Computed values

Formula & Method & Remark & Result \\
\hline
melt-quenched amorphous Si$_{19.4}$P$_{8.2}$Al$_{5.3}$O$_{67.2}$ & r²SCAN+rVV10 & a learned potential made the glass; this method failed its lab check; its conductivities tend to be low & Allen-Feldman thermal conductivity at 300 K 0.835 W/(m K); thermal diffusivity at 300 K 0.492 mm²/s \\
melt-quenched amorphous Si$_{27.2}$Ca$_{16}$O$_{29.5}$N$_{27.3}$ & r²SCAN+rVV10 & a learned potential made the glass; this method failed its lab check; its conductivities tend to be low & Allen-Feldman thermal conductivity (600 K) 1.10 W/(m K) \\
melt-quenched amorphous Al$_{28.6}$Hf$_{9.5}$O$_{61.9}$ & r²SCAN+rVV10 & a learned potential made the glass & harmonic heat capacity (100 K) 0.157 J/(g K); harmonic heat capacity (150 K) 0.262 J/(g K); harmonic heat capacity (200 K) 0.354 J/(g K); harmonic heat capacity (250 K) 0.428 J/(g K); harmonic heat capacity (300 K) 0.486 J/(g K); harmonic heat capacity (400 K) 0.564 J/(g K) \\
melt-quenched amorphous SiB$_{0.515}$ (2.258 g/cm3) & r²SCAN+rVV10 & a learned potential made the glass & harmonic heat capacity (500 K) 0.985 J/(g K); harmonic heat capacity (600 K) 1.02 J/(g K) \\
melt-quenched amorphous Hf$_{15.6}$Zr$_{9.3}$Ta$_{4.3}$Al$_4$O$_{66.7}$ & r²SCAN+rVV10 & a learned potential made the glass & mean Born charge (Al) 3.16 e; mean Born charge (Hf) 4.99 e; mean Born charge (O) -2.45 e; mean Born charge (Ta) 5.89 e; mean Born charge (Zr) 5.12 e \\
melt-quenched amorphous Hf$_{18.7}$Zr$_{13}$Ti$_{1.7}$O$_{66.7}$ & r²SCAN+rVV10 & a learned potential made the glass & density 7.61 g/cm³ \\
melt-quenched amorphous gallium-antimony-selenium (24 at.% Ga, 18 at.% Sb and 58 at.% Se) & r²SCAN+rVV10 & a learned potential made the glass; this method failed its lab check; its conductivities tend to be low & Allen-Feldman thermal conductivity (100 K) 0.162 W/(m K); Allen-Feldman thermal conductivity (150 K) 0.175 W/(m K); Allen-Feldman thermal conductivity (200 K) 0.181 W/(m K); Allen-Feldman thermal conductivity (250 K) 0.183 W/(m K); Allen-Feldman thermal conductivity (400 K) 0.187 W/(m K); Allen-Feldman thermal conductivity (500 K) 0.187 W/(m K) \\
melt-quenched amorphous germanium-antimony-selenium (13 at.% Ge, 5 at.% Sb and 82 at.% Se) & r²SCAN+rVV10 & a learned potential made the glass & electronic dielectric constant 7.26; static dielectric constant 10.9 \\
melt-quenched amorphous Hf$_{25.1}$Mg$_{12.4}$O$_{62.5}$ & r²SCAN+rVV10 & a learned potential made the glass & harmonic heat capacity (100 K) 0.129 J/(g K); harmonic heat capacity (150 K) 0.198 J/(g K); harmonic heat capacity (200 K) 0.254 J/(g K); harmonic heat capacity (250 K) 0.295 J/(g K); harmonic heat capacity (300 K) 0.325 J/(g K); harmonic heat capacity (400 K) 0.364 J/(g K) \\
melt-quenched amorphous silicon-selenium-sulfur (18 at.% Si, 31 at.% Se and 51 at.% S) & r²SCAN & a learned potential made the glass & static dielectric constant 5.083 \\
melt-quenched amorphous Si$_{25.8}$Al$_{13.3}$O$_{39.6}$N$_{21.3}$ & r²SCAN+rVV10 & a learned potential made the glass & harmonic heat capacity (100 K) 0.214 J/(g K); harmonic heat capacity (150 K) 0.373 J/(g K); harmonic heat capacity (200 K) 0.514 J/(g K); harmonic heat capacity (250 K) 0.634 J/(g K); harmonic heat capacity (300 K) 0.734 J/(g K); harmonic heat capacity (400 K) 0.882 J/(g K) \\
melt-quenched amorphous Zn$_{18.8}$In$_{13.1}$Ga$_{11.8}$O$_{56.2}$ & r²SCAN+rVV10 & a learned potential made the glass & Cahill-Pohl minimum thermal conductivity at 300 K 0.97 W/(m K); Cahill-Pohl minimum thermal conductivity at high temperature 1.1 W/(m K); longitudinal speed of sound 5.22 km/s; transverse speed of sound 2.61 km/s \\